Calculated properties

Formula  Space group  System  Functional  Remark  Result
BaF6MnZn  P312  -  PBEsol+DMFT  -  long-time d-shell moment in the paramagnet (maximum over sites) 4.919 Bohr magnetons; largest unscreened (instantaneous) d-shell local moment 4.927 Bohr magnetons
AgAs3Sn2  Cc  Al incorporated on the Sn sublattice (AlSn) (site 2 of 2), site fraction 1/12  r2SCAN  -  unit-cell parameter a 7.357 Å; lattice constant b 12.87 Å; unit cell dimension c 7.322 Å; average bond length at the dopant site (4 nearest neighbors) 2.481 Å; ΔV/V (per-atom volumes) -1.509 %
HfPRh  P31m  neutral Rh antisite on the P site (RhP) (next to 3 Hf and 6 Rh), 27-atom simulation cell, with respect to the elemental phases  PBEsol  -  formation energy 2.24 eV
Mg2PbS3  P-3m1  -  PBEsol  -  atomic volume 20.1 Å³/atom
SbAs3N4O4  P1  -  r2SCAN  -  G_H 22.45 GPa; Young's modulus (Voigt–Reuss–Hill average) 56.43 GPa; mixing enthalpy with respect to Cc SbNO and Cc AsNO 1.096 meV per atom; Poisson's ratio (Hill) 0.257; aggregate compressional wave velocity V_P 4.136 km/s; transverse elastic wave velocity in the polycrystal 2.366 km/s
HfTi4C5  I4/m  neutral Ti vacancy, 40-atom cell  r2SCAN  -  average nearest-neighbor outward relaxation at the defect site 0.099 Å; maximum displacement of a host atom from its unrelaxed position 0.141 Å
BCl2H8InNa4O8  P-4m2  -  SevenNet-l3i5 (machine-learned potential)  -  G_H 16.15 GPa; Young's modulus (Voigt–Reuss–Hill average) 41.61 GPa; highest Γ-point phonon frequency of the simulation cell 3573 cm-1; mixing enthalpy with respect to P4/nmm Na2H4BO4Cl and P4/nmm Na2H4InO4Cl 0.978 meV per atom; Poisson's ratio (Hill) 0.288; aggregate compressional wave velocity V_P 4.740 km/s
Ag5Pt2  C2/m  -  PBEsol  -  formation energy 0.02 eV atom⁻¹
Ir8MnRe  P4/m  -  LAK  -  computed VBM–CBM gap 0.00 eV
Hg2Se3TeZn2  Cm  -  Stillinger-Weber (force field)  -  atomic volume 26.4 Å³/atom
Ca3Zn4  Immm  (010) surface, 8.8 Å film  HSE06  -  DOS within ~0.2 eV of E_F 0.641 states/eV per atom
Mg5PdZn2  Fmmm  Cu incorporated on the Pd sublattice (CuPd), site fraction 1/4  rev-vdW-DF2  doubtful  DOS within ~0.4 eV of E_F 0.315 states/eV per atom
PSe3Te4Y8  R-3m  neutral Te antisite on the Y site (TeY) (next to 3 Se and 3 Te), simulation box of 32 atoms  r2SCAN+SOC  -  DOS within ~0.4 eV of E_F 0.349 states/eV per atom
hcp Ni  P63/mmc  Ir substituting for Ni, 6.25% Ir  OFR2  -  DOS within ~0.4 eV of E_F 1.581 states/eV per atom; spin polarization ratio near the Fermi energy -61.27 %; net spin magnetisation per cell 10.22 Bohr magnetons; maximum local spin moment 0.710 Bohr magnetons
HfSe3TeTi  P21/m  Sb incorporated on the Ti sublattice (SbTi), site fraction 1/4  r2SCAN  doubtful: it includes the strain energy of another functional's geometry  substitution energy E_sub 3.04 eV
GaNbZn  P4/nmm  (100) surface, 9.2 Å thick film  HSE06  -  work function 4.33 eV
MoSe6VW  -  neutral missing Se atom (Va_Se) (next to 1 V and 2 W) in a sheet, simulation box of 27 atoms  HSEsol  doubtful: the step to a band edge, which was taken from another method's bands, may not hold here  computed largest energy gap near the Fermi level 0.968 eV; computed ε(lowest unoccupied) − ε(highest occupied) 0.968 eV
Ni5GeS2  I4/mmm  Br substituting for S, 1 in 8  optPBE-vdW  doubtful: it includes the strain energy of another functional's geometry  substitution energy E_sub 0.48 eV
InSe  -  (001) film, about 9 Å thick, with Ga for the outermost In  PBEsol  -  work function 4.43 eV
Mg3Zn4O7  C2  F substituting for O (site 3 of 4), 1 in 14  PBEsol  -  computed largest energy gap near the Fermi level 1.531 eV; computed ε(lowest unoccupied) − ε(highest occupied) 0.000 eV
niobium tetratelluride  C2/c  Lu incorporated on the Nb sublattice (LuNb), site fraction 1/6  WC  doubtful: it includes the strain energy of another functional's geometry  substitution energy E_sub -1.63 eV
AsAt3P2Sr6  C2/m  -  LAK  -  formation energy -1.62 eV atom⁻¹
Mg2Te5Zn3  I-4m2  -  DD-r2SCANH  -  computed largest energy gap near the Fermi level 2.873 eV; computed ε(lowest unoccupied) − ε(highest occupied) 2.873 eV
SrAu2Zn2  P4/nmm  -  PET-OMat-S (machine-learned potential)  -  bulk elastic modulus 62 GPa